DFT results

Task: estimate the r²SCAN result for tetragonal Zr4MnCu (100) in I422.
Answer: surface energy 1.76 J/m2

Task: estimate the r2SCAN+U result for triclinic LiV4O5F7 in P1 (remark: the magnetic order is undecided).
Answer: net moment 0.00 μB/atom

Task: estimate the r²SCAN result for stannite-type Cu2ZnSiTe4.
Answer: electronic permittivity by r2SCAN 11.20

Q: What does r2SCAN+U give for orthorhombic BaVOF4 in Fdd2?
A: The theoretical least direct gap is 2.36 eV.